Relaxed structures from a DFT study of interstitial H near the interface of nitrided SiO2 on Si(110)

They can include metastable forms and reference structures, such as a clean host or a free molecule. Learned potentials proposed many of the starting structures, and made any amorphous part.

A periodic cell (H9N16O136Si310, charge -1), relaxed in HSE06:
471
Lattice="10.8886 11.5491 0 -10.8886 11.5491 0 -0.726 -0.4287 31.4864" pbc="T T T"
Si 1.331 7.774 0.552
Si 1.332 19.325 0.563
Si 2.536 5.645 0.7
Si 2.543 17.199 0.702
Si -2.921 5.509 0.949
Si -4.205 7.49 0.94
Si 6.681 7.492 0.943
Si -8.074 9.534 0.906
Si 2.817 9.532 0.894
Si -4.349 11.325 0.941
Si 6.539 11.324 0.942
Si -3.15 13.312 0.878
Si 7.737 13.312 0.873
Si 1.26 11.349 0.995
Si -9.632 11.35 1.002
Si -2.921 17.062 0.951
Si 1.082 3.858 1.099
Si -2.919 9.447 1.052
Si 7.968 9.447 1.057
Si -8.529 13.44 1.078
Si 2.357 13.442 1.071
Si 1.085 15.415 1.094
Si -4.381 15.247 1.18
Si 6.504 15.246 1.173
Si -0.102 7.616 2.612
Si -0.102 19.165 2.617
Si -1.572 1.777 2.699
Si 3.833 5.711 2.742
Si -1.567 13.326 2.699
Si 3.837 17.262 2.744
Si -1.532 5.715 2.823
Si -1.531 17.265 2.825
Si -0.285 3.749 2.938
Si -5.581 7.54 2.857
Si 5.303 7.539 2.858
Si -6.92 9.474 2.912
Si -1.518 9.496 2.914
Si 3.965 9.473 2.907
Si -5.665 11.427 2.882
Si -0.152 11.42 2.885
Si 5.219 11.427 2.882
Si 10.732 11.421 2.889
Si -7.09 13.322 2.944
Si 3.794 13.323 2.945
Si -0.282 15.299 2.934
Si -1.52 21.044 2.918
Si -5.782 15.289 2.993
Si 5.105 15.288 2.99
Si 2.491 5.671 4.687
Si 1.14 7.588 4.655
Si -2.906 13.358 4.674
Si 7.979 13.357 4.675
Si 2.493 17.222 4.687
Si 1.142 19.139 4.657
Si 1.15 3.727 4.791
Si -2.907 5.684 4.751
Si -4.269 7.58 4.791
Si 6.617 7.579 4.792
Si -8.375 9.492 4.757
Si -2.907 9.5 4.807
Si 2.513 9.491 4.755
Si 7.976 9.499 4.808
Si -9.732 11.423 4.826
Si -4.255 11.439 4.759
Si 1.158 11.422 4.824
Si 6.628 11.439 4.761
Si -4.27 15.295 4.781
Si 1.153 15.277 4.789
Si 6.616 15.295 4.781
Si -2.907 17.233 4.751
Si -8.395 13.344 4.859
Si 2.494 13.344 4.867
Si -1.567 1.813 6.633
Si 3.875 5.658 6.619
Si -0.205 7.587 6.62
Si -1.564 13.363 6.632
Si 3.875 17.209 6.62
Si -0.205 19.138 6.62
Si -0.205 3.737 6.698
Si -1.559 5.661 6.678
Si -5.653 7.584 6.682
Si 5.234 7.582 6.684
Si -7.006 9.51 6.673
Si -1.567 9.504 6.725
Si 3.881 9.508 6.674
Si -5.632 11.43 6.681
Si -0.216 11.428 6.716
Si 5.254 11.43 6.686
Si 10.67 11.428 6.717
Si -6.985 13.361 6.721
Si 3.903 13.362 6.735
Si -5.629 15.293 6.694
Si -0.202 15.287 6.696
Si 5.258 15.294 6.696
Si -1.557 17.211 6.677
Si -1.57 21.054 6.726
Si 1.167 3.734 8.6
Si -2.919 5.667 8.605
Si 2.522 5.66 8.552
Si -4.291 7.582 8.603
Si 1.162 7.584 8.555
Si 6.597 7.581 8.604
Si -8.37 9.515 8.588
Si -2.929 9.504 8.636
Si 2.519 9.512 8.591
Si 7.956 9.504 8.637
Si -9.727 11.439 8.618
Si -4.283 11.432 8.614
Si 1.164 11.438 8.618
Si 6.603 11.432 8.62
Si -8.359 13.359 8.62
Si -2.925 13.36 8.565
Si 2.53 13.359 8.643
Si 7.962 13.36 8.569
Si -4.277 15.293 8.606
Si 1.169 15.284 8.598
Si 6.61 15.292 8.608
Si -2.917 17.216 8.603
Si 2.522 17.212 8.552
Si 1.161 19.138 8.553
Si -1.557 1.811 10.492
Si -0.195 3.736 10.511
Si -1.555 5.665 10.527
Si 3.873 5.664 10.482
Si -5.656 7.59 10.51
Si -0.189 7.588 10.501
Si 5.233 7.587 10.512
Si -7.013 9.515 10.51
Si -1.554 9.507 10.547
Si 3.876 9.511 10.515
Si -11.089 11.436 10.534
Si -5.646 11.433 10.541
Si -0.198 11.435 10.53
Si -7 13.361 10.528
Si -1.555 13.359 10.488
Si -5.648 15.292 10.508
Si -0.195 15.285 10.505
Si 5.239 15.29 10.513
Si -1.551 17.217 10.523
Si 3.875 17.214 10.481
Si -0.191 19.142 10.498
Si -1.56 21.062 10.549
Si 5.241 11.431 10.553
Si 3.888 13.36 10.563
Si 1.161 3.729 12.426
Si -2.93 5.674 12.446
Si 2.517 5.666 12.405
Si -4.286 7.598 12.42
Si 1.155 7.593 12.441
Si 6.603 7.599 12.422
Si -8.363 9.526 12.434
Si 2.525 9.517 12.441
Si -8.356 13.353 12.438
Si -2.93 13.353 12.398
Si 7.962 13.353 12.408
Si -4.274 15.287 12.408
Si 1.162 15.279 12.421
Si 6.613 15.281 12.412
Si -2.926 17.224 12.439
Si 2.515 17.218 12.401
Si 1.162 19.149 12.432
Si -2.914 9.511 12.471
Si 7.97 9.515 12.478
Si -9.727 11.443 12.452
Si -4.274 11.429 12.465
Si 1.163 11.436 12.45
Si 6.607 11.436 12.481
Si 2.528 13.35 12.486
Si -1.589 1.789 14.334
Si -0.255 3.729 14.302
Si 3.922 5.659 14.29
Si -5.639 7.623 14.332
Si 5.258 7.609 14.341
Si 3.914 9.543 14.345
Si -6.977 9.556 14.336
Si -6.984 13.317 14.339
Si -1.603 13.331 14.331
Si -5.652 15.262 14.297
Si -0.273 15.272 14.276
Si 5.228 15.268 14.302
Si 3.922 17.218 14.284
Si -1.576 5.67 14.377
Si -0.215 7.602 14.376
Si -1.571 9.528 14.415
Si -11.088 11.444 14.374
Si -5.579 11.433 14.431
Si -0.217 11.436 14.351
Si 3.887 13.333 14.424
Si -1.569 17.229 14.368
Si -0.202 19.153 14.364
Si -1.551 21.082 14.403
Si 5.294 11.434 14.455
Si 1.159 3.689 16.136
Si 2.492 5.614 16.13
Si 1.118 15.289 16.125
Si 2.493 17.182 16.123
Si 1.275 7.606 16.2
Si 6.687 7.646 16.215
Si -4.223 7.661 16.209
Si -8.335 9.587 16.238
Si 2.539 9.572 16.236
Si -8.356 13.352 16.222
Si -4.288 15.256 16.188
Si 6.591 15.256 16.188
Si 1.286 19.177 16.189
Si -2.996 5.677 16.272
Si 1.075 11.421 16.311
Si -9.766 11.458 16.317
Si -2.958 13.338 16.259
Si 2.415 13.364 16.286
Si 7.953 13.35 16.27
Si -2.972 17.206 16.267
Si 8.078 9.531 16.402
Si -2.852 9.562 16.407
Si -4.344 11.419 16.485
Si 6.616 11.396 16.458
Si 3.938 5.629 17.93
Si 3.925 17.206 17.934
Si -0.187 3.804 18.026
Si -1.47 5.734 18.032
Si -5.696 7.599 17.982
Si 5.201 7.569 17.978
Si -0.173 15.335 18.044
Si -1.449 17.275 18.04
Si -0.004 7.528 18.128
Si -1.577 13.436 18.149
Si -5.663 15.241 18.054
Si 5.216 15.275 18.062
Si 0.011 19.073 18.119
Si -1.557 1.884 18.162
Si -7.093 9.437 18.231
Si 3.786 9.396 18.219
Si 3.737 13.342 18.215
Si -0.229 -0.04 18.312
Si -0.272 11.502 18.288
Si 5.073 11.461 18.324
Si -1.425 9.402 18.351
Si -5.936 11.577 18.355
Si -7.358 13.53 18.359
Si -1.392 20.956 18.352
H 2.521 3.074 18.627
O 0.736 4.149 19.344
O -4.583 15.54 19.307
O 0.913 15.533 19.283
O 6.308 15.565 19.295
H -2.431 1.953 19.366
O 3.202 5.844 19.392
O -8.149 8.921 19.415
O 2.743 8.934 19.427
H -2.433 13.507 19.365
O 3.197 17.379 19.401
O -4.979 7.473 19.454
O 5.909 7.468 19.456
O 0.693 11.812 19.585
O -1.814 5.932 19.661
N 0.637 7.13 19.746
O -2.274 9.059 19.728
O -10.22 11.795 19.656
O -1.816 17.496 19.658
N 0.653 18.659 19.735
O -2.261 20.601 19.716
O -5.254 11.975 19.86
O 5.606 11.961 19.857
N 3.142 12.973 19.872
N -7.742 12.781 20.031
Si 1.847 8.093 20.511
Si 1.852 19.643 20.503
Si 1.642 12.615 20.607
Si -0.62 6.358 20.712
Si -9.273 12.579 20.712
Si -0.61 17.909 20.698
Si 4.594 12.848 20.815
Si 0.987 3.959 20.926
Si -6.274 12.787 20.871
Si 1.029 15.482 20.903
Si -4.931 15.558 20.891
Si 5.974 15.596 20.886
Si 3.426 5.69 20.987
Si -4.989 7.145 21.026
Si 5.905 7.116 21.024
Si 3.433 17.247 20.998
O -5.969 14.363 21.134
O 4.928 14.403 21.099
O 0.862 2.384 21.24
Si -2.367 8.481 21.244
Si -2.361 20.019 21.232
N -5.716 5.557 21.303
O 0.888 13.91 21.26
N -5.722 17.084 21.3
O 2.464 4.458 21.412
O 1.11 9.252 21.386
O 2.488 15.998 21.422
O 1.102 20.798 21.367
O -3.475 7.329 21.478
O -3.466 18.864 21.467
N -0.257 4.936 21.638
N -0.238 16.456 21.575
O -3.586 3.568 21.694
N 2.826 7.181 21.654
O -1.076 7.597 21.669
O -3.592 15.105 21.705
N 2.825 18.732 21.659
O -1.066 19.14 21.661
O -5.74 8.303 21.879
O 5.162 8.276 21.882
O 1.985 11.681 21.867
O -2.631 9.778 22.15
O 8.262 9.774 22.13
O -9.105 11.699 22.053
O 4.652 12.22 22.297
O -2.652 12.467 22.333
O 8.227 12.473 22.315
O -6.174 12.165 22.355
Si -9.231 10.189 22.548
Si 1.734 10.235 22.495
Si 3.81 8.128 22.747
Si -3.105 2.44 22.779
Si -7.088 8.145 22.75
Si -3.093 13.986 22.788
O -7.806 9.566 23.001
O 3.116 9.562 22.998
Si -2.833 11.032 23.122
Si 8.028 11.032 23.09
Si -0.895 16.081 23.135
Si -0.915 4.535 23.178
O -1.72 14.677 23.335
O -1.749 3.128 23.358
O -1.917 17.232 23.633
O -1.936 5.678 23.686
O 0.744 10.422 23.724
O 6.525 11.053 23.706
Si -5.346 12.306 23.729
Si 5.498 12.31 23.672
O 6.462 13.658 23.723
O -10.228 10.189 23.789
O -4.308 11.058 23.798
O -4.393 13.662 23.762
O 0.456 16.049 24.045
O 0.436 4.464 24.084
O -6.679 7.599 24.228
O 4.207 7.577 24.226
O -1.777 10.843 24.319
O 9.05 10.85 24.319
O -4.165 6.864 24.538
O -4.171 18.371 24.518
Si -0.302 10.612 24.903
O -6.448 12.232 24.926
O 4.411 12.211 24.88
Si -2.776 17.653 24.942
Si -0.386 22.089 24.931
Si -2.758 6.185 24.983
Si -5.595 7.005 25.276
Si 5.296 6.985 25.269
Si 0.896 5.169 25.449
O 0.768 6.803 25.424
Si 0.886 16.719 25.439
O 0.731 18.351 25.452
O 4.764 5.541 25.702
O -6.129 5.555 25.688
O -1.863 7.324 25.696
O 0.033 0.328 25.751
O -0.192 9.297 25.847
O 0.053 11.942 25.76
H -3.081 16.474 25.762
O -1.91 18.735 25.766
O 2.36 4.611 25.858
H -3.041 5.07 25.895
O 2.355 16.176 25.853
O -0.364 20.805 25.923
Si -0.381 7.722 26.163
Si -0.447 19.217 26.211
O -5.9 10.138 26.342
O 5.011 10.15 26.33
Si -6.746 11.487 26.329
Si 4.138 11.483 26.3
O -0.257 4.741 26.504
O -0.269 16.237 26.469
Si 3.797 4.689 26.633
Si 3.793 16.256 26.626
O -5.377 7.746 26.714
O 5.519 7.748 26.694
O -8.268 11.046 26.73
O 2.625 11.023 26.715
O -6.245 14.868 26.857
O 4.642 14.887 26.85
Si -0.441 0.761 27.233
Si -0.431 12.316 27.253
Si 5.62 9.169 27.442
O -1.916 11.671 27.396
O 8.961 11.676 27.4
O -0.457 2.345 27.472
Si -5.277 9.17 27.456
O -6.189 12.389 27.536
O 4.68 12.408 27.494
O -0.445 13.889 27.538
O -3.752 9.648 27.696
O 7.148 9.636 27.69
O -0.292 7.468 27.759
O -0.305 18.964 27.803
Si -0.205 3.889 27.854
Si -0.209 15.448 27.858
O 3.53 5.326 28.102
Si 1.909 10.701 28.148
Si -6.044 13.87 28.117
Si 4.834 13.877 28.101
O 3.532 16.893 28.097
Si -8.997 10.714 28.154
O -10.275 11.679 28.295
O 0.622 11.653 28.296
O -9.423 9.174 28.406
O 1.504 9.16 28.42
Si -2.69 10.646 28.377
Si 8.199 10.641 28.377
O 1.243 4.118 28.514
O 1.234 15.721 28.508
O -1.306 4.496 28.87
O -6.099 9.196 28.881
O 4.797 9.194 28.867
O -1.319 16.059 28.861
Si 0.679 7.867 28.979
O -1.552 9.724 29.05
O -4.681 13.846 28.991
O 6.192 13.831 28.98
Si 0.677 19.42 28.994
Si 2.286 5.189 29.139
O -7.244 14.278 29.098
O 3.635 14.285 29.086
Si 2.295 16.766 29.142
O -1.549 21.275 29.055
O 1.711 6.676 29.27
O 2.968 11.03 29.345
O 1.746 18.263 29.294
O -7.941 11.024 29.359
O -3.452 11.547 29.479
O 7.425 11.536 29.476
O -2.301 2.369 29.824
O -2.289 13.926 29.844
Si -3.641 13.072 29.993
Si 7.237 13.064 29.983
Si -6.903 9.982 30.065
Si 3.995 9.978 30.055
Si -1.772 3.826 30.26
Si -1.771 15.393 30.259
N -0.112 8.022 30.517
H -8.175 12.529 30.523
H 2.721 12.531 30.521
N -0.111 19.576 30.533
Si -1.218 9.337 30.575
Si 3.432 14.662 30.642
Si -1.219 20.89 30.582
N 2.633 4.644 30.728
Si -7.456 14.658 30.651
N 2.637 16.2 30.726
O -2.829 4.787 31.015
O -5.914 10.849 30.996
O 4.981 10.84 30.993
O -2.832 16.348 31.015
O -7.78 9.046 31.064
O 3.111 9.045 31.052
O -0.511 3.528 31.197
H -5.797 7.106 31.215
H 5.091 7.107 31.216
N -8.255 13.278 31.203
N 2.634 13.282 31.197
O -0.5 15.114 31.189
O -2.607 8.935 31.267
O -0.562 10.654 31.265
O -6.013 14.911 31.308
O 4.877 14.909 31.297
O -2.61 20.488 31.271
O -0.564 22.208 31.271
